According to ωB97X-D3(BJ), gaseous TiPhCl3⁻ (doublet, anion of: trichloro(phenyl)titanium) has a lowest Hirshfeld spin population on one Cl atom of 0.01 and a highest Hirshfeld spin population on one Cl atom of 0.03.

According to ωB97X-D3(BJ), gaseous B(iPr)Cl2⁺ (doublet, cation of: dichloro(isopropyl)borane) has a lowest Hirshfeld spin population on one Cl atom of 0.08 and a highest Hirshfeld spin population on one Cl atom of 0.12.

At the ωB97X-D3(BJ) level, gaseous SiMeCl3⁻ (doublet, anion of: trichloro(methyl)silane) shows a lowest Hirshfeld spin population on one Cl atom of 0.05 and a highest Hirshfeld spin population on one Cl atom of 0.17.

At the ωB97X-D3(BJ) level, gaseous TaMeCl2⁻ (doublet, anion of: dichloro(methyl)tantalum) (remark: a ground state's spin is unsure) shows a lowest Hirshfeld spin population on one Cl atom of 0.01 and a highest Hirshfeld spin population on one Cl atom of 0.05.

According to ωB97X-D3(BJ), gaseous V(SiH3)Cl3 (name: trichloro(silyl)vanadium) has a lowest Hirshfeld spin population on one Cl atom of -0.02 and a highest Hirshfeld spin population on one Cl atom of 0.04.